DFT results

According to DFT (r2SCAN), orthorhombic thallium zirconium tantalum oxide (TlZr₂TaO₈) (Cmmm) has a zz component of the Ta electric-field-gradient tensor in its principal axis system of 11.6 ×10²¹ V/m², a Ta-site field-gradient asymmetry parameter of 0.80, an absolute value of the nuclear quadrupole coupling constant of tantalum of 886 MHz and a highest Ta NQR frequency of 177 MHz.